DFT results

Formula	Space group	Functional	Direct absorption edge (α = 1 μm⁻¹) [eV]	Calculated E$_{onset}$ − E$_g$ [eV]	Direct absorption edge (α = 10 μm⁻¹) [eV]	α at 589 nm (direct transitions only) [per μm]	Ideal solar cell efficiency η (thickness L = 0.5 μm, direct absorption) [%]
KMo2O6F	C2/c	r²SCAN shifted to the HSE06 gap	4.28	0.07	4.43	0.00	0.0